{"compound": "HgMg2S2Se", "space_group": "R3m", "method": "DFT-HSE06", "density [g/cm³]": 4.362, "mean distance to the nearest neighbour [Å]": 2.506, "mean distance from Mg to its 4 nearest neighbours [Å]": 2.497}
{"compound": "LaCu2Si", "space_group": "R-3m", "method": "DFT-r2SCAN", "density [g/cm³]": 6.590, "mean distance to the nearest neighbour [Å]": 2.570, "lattice constant a [Å]": 4.091, "lattice constant c [Å]": 15.34, "mean distance from the Cu site to its 6 nearest neighbours [Å]": 2.483}
{"compound": "Hf6N2O", "space_group": "No. 162", "method": "DFT-r2SCAN", "density [g/cm³]": 13.34, "mean distance to the nearest neighbour [Å]": 2.267, "lattice constant a [Å]": 5.581, "lattice constant c [Å]": 5.146, "mean distance from the Hf site to its 3 nearest neighbours [Å]": 2.274}
{"compound": "CSi3", "space_group": "No. 187", "method": "DFT-r2SCAN", "density [g/cm³]": 2.699, "mean distance to the nearest neighbour [Å]": 2.028, "lattice constant a [Å]": 3.422, "lattice constant c [Å]": 11.68, "mean distance from the C site to its 4 nearest neighbours [Å]": 2.019}
{"compound": "L12 HfPt3", "system": "-2.25% biaxial strain in the (001) plane", "method": "DFT-r2SCAN", "density [g/cm³]": 20.19, "mean distance to the nearest neighbour [Å]": 2.770, "shortest distance from Hf to its first shell of neighbours [Å]": 2.770, "longest distance from Hf to its first shell of neighbours [Å]": 2.833, "strain normal to the (001) plane [%]": 2.188}
{"compound": "SeO2", "space_group": "Aea2", "experiment": "SeO2 (downeyite, P42/mbc): density 4.161 g/cm³ (X-ray)", "method": "r2SCAN+D3(BJ)", "density [g/cm³]": 3.812, "mean distance to the nearest neighbour [Å]": 1.624, "lattice constant b [Å]": 5.667, "mean distance from the Se site to its 2 nearest neighbours [Å]": 1.624}
{"compound": "InAl3As4", "space_group": "No. 121", "method": "DFT-HSE06", "density [g/cm³]": 4.257, "mean distance to the nearest neighbour [Å]": 2.480, "lattice constant a [Å]": 5.784, "mean distance from Al to its 4 nearest neighbours [Å]": 2.466}
{"compound": "LaCo2NiCu2", "space_group": "No. 66", "method": "DFT-r2SCAN", "density [g/cm³]": 8.230, "mean distance to the nearest neighbour [Å]": 2.568, "lattice constant a [Å]": 5.000, "lattice constant b [Å]": 8.671, "lattice constant c [Å]": 8.237, "mean distance from Ni to its 8 nearest neighbours [Å]": 2.507}
{"compound": "Rb2LuScS4", "space_group": "P-3m1", "method": "DFT-r2SCAN", "density [g/cm³]": 4.274, "mean distance to the nearest neighbour [Å]": 2.822, "lattice constant a [Å]": 3.911, "lattice constant c [Å]": 15.22, "mean distance from the Lu site to its 6 nearest neighbours [Å]": 2.694}
{"compound": "In3Ga2AlAs6", "space_group": "P3m1", "method": "DFT-r2SCAN", "density [g/cm³]": 5.191, "mean distance to the nearest neighbour [Å]": 2.524, "lattice constant a [Å]": 4.150, "lattice constant c [Å]": 20.60, "mean distance from the As site to its 4 nearest neighbours [Å]": 2.554}
{"compound": "hafnium disulfide", "space_group": "No. 227", "experiment": "HfS2 (hexagonal, P-3m1): density 6.03 g/cm³ (theoretical density)", "method": "DFT-r2SCAN", "density [g/cm³]": 5.850, "mean distance to the nearest neighbour [Å]": 2.543, "lattice constant a [Å]": 10.33, "mean distance from Hf to its 6 nearest neighbours [Å]": 2.543}
{"compound": "Sc4NiPt3Sb4", "space_group": "P-43m", "method": "DFT-r2SCAN", "density [g/cm³]": 8.724, "mean distance to the nearest neighbour [Å]": 2.689, "lattice constant a [Å]": 6.295, "mean distance from Pt to its 8 nearest neighbours [Å]": 2.743, "mean distance from Ni to its 8 nearest neighbours [Å]": 2.675}
{"compound": "MoCo", "space_group": "No. 123", "method": "DFT-r2SCAN", "density [g/cm³]": 10.15, "mean distance to the nearest neighbour [Å]": 2.613, "lattice constant a [Å]": 2.625, "lattice constant c [Å]": 3.677, "mean distance from the Co site to its 12 nearest neighbours [Å]": 2.617}
{"compound": "BaCa5Sr3Mg3", "space_group": "No. 35", "method": "DFT-r2SCAN", "density [g/cm³]": 2.210, "mean distance to the nearest neighbour [Å]": 3.603, "lattice constant a [Å]": 5.813, "lattice constant b [Å]": 17.44, "lattice constant c [Å]": 9.985, "mean distance from Ba to its 13 nearest neighbours [Å]": 4.016}
{"compound": "BGaAl3As5", "space_group": "No. 44", "method": "DFT-r2SCAN", "density [g/cm³]": 4.247, "mean distance to the nearest neighbour [Å]": 2.369, "lattice constant a [Å]": 3.871, "lattice constant b [Å]": 3.872, "lattice constant c [Å]": 27.97, "mean distance from the B site to its 4 nearest neighbours [Å]": 2.240}
{"compound": "InGa2AlAs4", "space_group": "No. 121", "method": "DFT-HSE06", "density [g/cm³]": 4.980, "mean distance to the nearest neighbour [Å]": 2.481, "lattice constant a [Å]": 5.784, "lattice constant c [Å]": 11.58, "mean distance from the As site to its 4 nearest neighbours [Å]": 2.507}
{"compound": "Be3MgCd2Se6", "space_group": "C2", "method": "DFT-r2SCAN", "density [g/cm³]": 4.691, "mean distance to the nearest neighbour [Å]": 2.363, "lattice constant a [Å]": 12.89, "lattice constant b [Å]": 5.509, "lattice constant c [Å]": 8.024, "β of the conventional cell [°]": 111.3}
{"compound": "indium monoxide", "space_group": "No. 139", "method": "DFT-PBEsol", "density [g/cm³]": 6.034, "mean distance to the nearest neighbour [Å]": 2.188, "lattice constant a [Å]": 3.900, "lattice constant c [Å]": 9.467, "mean distance from the In site to its 4 nearest neighbours [Å]": 2.188}
{"compound": "YInW2O8", "space_group": "P-3m1", "method": "DFT-HSE06", "density [g/cm³]": 4.832, "mean distance to the nearest neighbour [Å]": 1.909, "lattice constant a [Å]": 6.010, "lattice constant c [Å]": 7.683, "mean distance from the Y site to its 6 nearest neighbours [Å]": 2.244}
{"compound": "YAsO3", "space_group": "No. 160", "method": "DFT-r2SCAN", "density [g/cm³]": 4.047, "mean distance to the nearest neighbour [Å]": 1.875, "lattice constant a [Å]": 6.092, "lattice constant c [Å]": 8.113, "mean distance from the Y site to its 6 nearest neighbours [Å]": 2.293}
{"compound": "TiRe3S6Te2", "space_group": "No. 156", "method": "r2SCAN+D3(BJ)", "density [g/cm³]": 7.446, "mean distance to the nearest neighbour [Å]": 2.449, "lattice constant a [Å]": 3.277, "lattice constant c [Å]": 25.27, "mean distance from the Re site to its 6 nearest neighbours [Å]": 2.505}
{"compound": "V6AlSb", "space_group": "Pm-3", "method": "DFT-r2SCAN", "density [g/cm³]": 6.608, "mean distance to the nearest neighbour [Å]": 2.413, "lattice constant a [Å]": 4.851, "mean distance from the Sb site to its 12 nearest neighbours [Å]": 2.738}
{"compound": "HgZn5Te6", "space_group": "P3m1", "method": "DFT-r2SCAN", "density [g/cm³]": 6.030, "mean distance to the nearest neighbour [Å]": 2.661, "lattice constant a [Å]": 4.369, "lattice constant c [Å]": 21.54, "mean distance from the Te site to its 4 nearest neighbours [Å]": 2.683}
{"compound": "Cu2IrZn", "space_group": "P4/mmm", "method": "DFT-r2SCAN", "density [g/cm³]": 12.67, "mean distance to the nearest neighbour [Å]": 2.586, "lattice constant a [Å]": 3.658, "lattice constant c [Å]": 3.768, "mean distance from the Cu site to its 12 nearest neighbours [Å]": 2.613}